First-principles data

Formula	Functional	Shortest bond from adsorbate C to surface Mo [Å]	Longest C-C bond length within the adsorbate [Å]	C-H bond length within the adsorbate [Å]
CHCCC adsorbed on Mo(321)	rev-vdW-DF2	2.15	1.48	1.10